LaScAl2O6 [P4/mmm], 2/2 SL / r²SCAN / atomic volume 10.1 Å3/atom
InSbSe2Te, sheet, two layers, parallel, Te over a deeper Se / PBE+D3(BJ) (remark: doubtful) / E_vac − E_CBM 5.53 eV
Bi2Se2Te, sheet / PBE+D3(BJ) / E_vac − E_CBM 4.71 eV
CuRh [R-3m], 1/1 SL / rSCAN (remark: doubtful) / near-Fermi-level density of states (DOS, window half-width ≈ 0.4 eV) 1.085 states/eV per atom
K2TlInO2Se2 [Pmm2], 1/1 SL / GGA-PBEsol / atomic volume 26.2 Å3/atom
TaNbCN [Pmm2], 2 + 2 superlattice / GGA-PBE / atomic volume 11.2 Å3/atom
ordered GaAs0.5P0.5 [P-4m2], 3/3 SL / PET-OMAD-S (machine-learned potential) / atomic volume 21.4 Å3/atom
FeRuCo2Ni2 [Pm], 1/1 SL / GGA-PBEsol / near-Fermi-level density of states (DOS, window half-width ≈ 0.4 eV) 1.382 states/eV per atom / spin polarisation near the Fermi level -27.18 % / largest single-site spin moment (m_max) 2.299 μB
SnPbSeS [P4/mmm] / GGA-PBE / calculated density 6.622 g/cm3 / mean nearest-neighbour distance 3.011 Å / length of lattice vector a 4.258 Å / unit cell dimension c 6.044 Å / average bond length from S to its 6 closest atoms 3.014 Å
EuTl2 [P63/mmc] / GGA-PBEsol / formation energy per atom -0.39 eV/atom
Sc2TaNbAuAg [Cm], 1/1 SL / GGA-PBE / average bond length from Nb to its 12 closest atoms 3.005 Å / average bond length from Ta to its 12 closest atoms 3.004 Å
ordered Mo0.5W0.5O3 [P21/m], 2/2 SL / GGA-PBE / calculated energy gap 0.17 eV